First-principles data

PBE run on Sn3Si2GeS12 (space group P2), at 2.5 GPa finished: cell parameter a = 7.143 Å, lattice constant b = 5.860 Å, c-axis length = 10.14 Å, mass per unit volume = 3.401 g/cc, mean NN distance = 2.235 Å, d_avg (S site to first-shell neighbours) = 2.451 Å